{"compound": "Cs2CuScI6", "space_group": "Fm-3m", "method": "r²SCAN+rVV10", "mass per unit volume [g/cc]": 4.98, "cohesive energy [eV per atom]": 3.16}
{"compound": "orthorhombic InBa2", "space_group": "Pnma", "method": "r2SCAN", "mass per unit volume [g/cc]": 4.83, "energy relative to competing phases [meV atom⁻¹]": 10, "cohesive energy [eV per atom]": 2.59, "total DOS at the Fermi energy [per eV per atom]": 1.28}
{"compound": "rhombohedral Ga6Mg11Na2", "space_group": "R-3m", "method": "r2SCAN", "mass per unit volume [g/cc]": 2.98, "energy relative to competing phases [meV atom⁻¹]": 94, "cohesive energy [eV per atom]": 2.05, "total DOS at the Fermi energy [per eV per atom]": 0.38}
{"compound": "CoSn3PO4", "space_group": "R3m", "method": "r²SCAN+rVV10", "mass per unit volume [g/cc]": 6.64, "energy relative to competing phases [meV atom⁻¹]": 4, "cohesive energy [eV per atom]": 4.83}
{"compound": "CaSiF6", "space_group": "R-3", "experiment": "CaSiF6 (phase not stated): density 2.66 g/cm³ (291 K)", "method": "r2SCAN", "mass per unit volume [g/cc]": 2.80, "energy relative to competing phases [meV atom⁻¹]": -65, "cohesive energy [eV per atom]": 5.27}
{"compound": "orthorhombic BaGe (barium monogermanide)", "space_group": "Cmcm", "method": "r²SCAN+rVV10", "mass per unit volume [g/cc]": 5.38, "energy relative to competing phases [meV atom⁻¹]": -33, "cohesive energy [eV per atom]": 3.89, "total DOS at the Fermi energy [per eV per atom]": 0.24}
{"compound": "skippenite (Bi2TeSe2)", "experiment": "density 7.94 g/cm³ (skippenite, calculated from X-ray cell)", "method": "r²SCAN+D3", "mass per unit volume [g/cc]": 7.55, "energy relative to competing phases [meV atom⁻¹]": 41}
{"compound": "orthorhombic CsBr2Cl (cesium dibromochloride)", "space_group": "Pnma", "method": "r²SCAN+rVV10", "mass per unit volume [g/cc]": 3.85, "energy relative to competing phases [meV atom⁻¹]": -8, "cohesive energy [eV per atom]": 2.49}
{"compound": "tetragonal MnMg2AsN", "space_group": "P4/mmm", "method": "r2SCAN", "mass per unit volume [g/cc]": 4.35, "cohesive energy [eV per atom]": 3.60}
{"compound": "orthorhombic NiYCaH5", "space_group": "Ama2", "method": "r2SCAN", "mass per unit volume [g/cc]": 3.94, "energy relative to competing phases [meV atom⁻¹]": -3, "cohesive energy [eV per atom]": 3.44}
{"compound": "ZnInAlO4", "space_group": "R3m", "method": "r2SCAN", "mass per unit volume [g/cc]": 5.76, "energy relative to competing phases [meV atom⁻¹]": 53, "cohesive energy [eV per atom]": 4.98}
{"compound": "triclinic Ga2SiO5", "space_group": "P-1", "method": "r2SCAN", "mass per unit volume [g/cc]": 5.12, "energy relative to competing phases [meV atom⁻¹]": 25, "cohesive energy [eV per atom]": 5.48}